Simulation summary

LiBi<sub>8</sub>InTe<sub>14</sub> [P2/m, No. 10], -4.5% axial strain along [010] at fixed cross-section by PET-OMat-S+D3(BJ) (machine-learned potential) -> energy relative to the unstrained cell 14.87 meV/atom, uniaxial stress, positive in tension -3.472 GPa
In<sub>2</sub>Ga<sub>3</sub>P<sub>3</sub>As<sub>2</sub> [Cm, No. 8], (100) plane strained biaxially by -1.5% by PBE -> energy relative to the unstrained cell 4.693 meV/atom, mean in-plane stress, positive in tension -2.038 GPa
Ca<sub>3</sub>Cu<sub>2</sub>O<sub>4</sub>Cl<sub>2</sub> [I4/mmm, No. 139], (001) plane strained biaxially by -0.5% by PBEsol -> energy relative to the unstrained cell 0.645 meV/atom, mean in-plane stress, positive in tension -1.535 GPa
BC<sub>2</sub>P [P222<sub>1</sub>, No. 17], [100] axis strained uniaxially by -1.2% by PBE -> energy relative to the unstrained cell 1.924 meV/atom, uniaxial stress, positive in tension -6.016 GPa
CdZnGa<sub>4</sub>O<sub>8</sub> [C2/m, No. 12], (001) plane strained biaxially by +0.5% by PBE -> energy relative to the unstrained cell 0.443 meV/atom, mean in-plane stress, positive in tension 1.469 GPa
ZrTe<sub>5</sub> [Cmcm, No. 63], [100] axis strained uniaxially by +3% by PBE+D3(BJ) -> energy relative to the unstrained cell 6.505 meV/atom, uniaxial stress, positive in tension 2.065 GPa
orthorhombic perovskite BaTiO<sub>3</sub>, +2% (010) biaxial strain, out-of-plane dimension fixed by PBEsol -> energy relative to the unstrained cell 9.759 meV/atom, mean in-plane stress, positive in tension 6.078 GPa
BiNbTe4 [Imma], +1% isotropic strain within the (010) plane by r2SCAN -> energy relative to the unstrained cell 0.890 meV/atom, mean in-plane stress, positive in tension 0.438 GPa
Zn<sub>2</sub>STe [R3m, No. 160], (0001) plane strained biaxially by +0.8% by Stillinger-Weber (force field) -> energy relative to the unstrained cell 1.939 meV/atom, mean in-plane stress, positive in tension 1.553 GPa
ZnSiN<sub>2</sub> [R3m, No. 160], (0001) plane strained biaxially by -1% by CHGNet 0.3.0 (machine-learned potential) -> energy relative to the unstrained cell 1.883 meV/atom, mean in-plane stress, positive in tension -2.978 GPa
LaYAl<sub>2</sub>O<sub>6</sub> [R32, No. 155], -1.5% (0001) biaxial strain, out-of-plane dimension fixed by SevenNet-0 (machine-learned potential) -> energy relative to the unstrained cell 7.116 meV/atom, mean in-plane stress, positive in tension -7.231 GPa
C40 HfSn<sub>2</sub>, +2.4% (0001) biaxial strain, out-of-plane dimension fixed by PBEsol (remark: doubtful) -> energy relative to the unstrained cell 18.21 meV/atom